crystal  space group  theory  bulk modulus [GPa]
AlVO4  F-43m  GGA-PBEsol  99
CaLa2O2 (calcium lanthanum oxide)  I4/mmm  LDA  32
PtAg3 intermetallic  I4/mmm  EAM (force field)  146
Zn2Ge2SbP3  C2  r²SCAN  74
Ta7Rh6 intermetallic  R-3m  GGA-PBEsol  260
Ca2Ti3PbO10  P-1  MACE-MPA-0+D3(BJ) (machine-learned potential)  105
Ta4Pt intermetallic  P-1  PET-MAD-S 1.6 (machine-learned potential)  179
AgCuIn2S4  I-42m  PET-OMat-S (machine-learned potential)  59
Sr2V2O7  C2/m  GGA-PBEsol  64
Ti4RhAg intermetallic  P4/mmm  GGA-PBEsol  146
CoNi2Au3Sn6 intermetallic  C2/m  SevenNet-0 (machine-learned potential)  94
Sc4SnBiN2 (scandium tin bismuth nitride)  P-6m2  GGA-PBEsol  112